DFT results

ordered In0.75Al0.25As0.5Sb0.5 (space group R3m), tin at the indium position (Sn(In)) (next to 1 As and 3 Sb), 1-in-12 replacement | MS1 (remark: doubtful: it includes the strain energy of another functional's geometry) | energy of substitution: 0.68 eV
In3Ga2P2Sb3 (space group C2), Zn substituting for Ga, 1 in 6 | PET-OMat-S+D3(BJ) (machine-learned potential) | energy of substitution: 0.43 eV
α-Cu3V2O8 (space group P-1), bromine at the oxygen position (Br(O)) (site 2 of 4), 1-in-16 replacement | HSE06 (remark: doubtful: it includes the strain energy of another functional's geometry) | energy of substitution: 2.38 eV
ordered Cd0.5Zn0.5S0.75Se0.25 (space group Fmm2), tellurium at the sulfur position (Te(S)) (site 2 of 2), 1-in-12 replacement | LDA (remark: doubtful: it includes the strain energy of another functional's geometry) | energy of substitution: 1.14 eV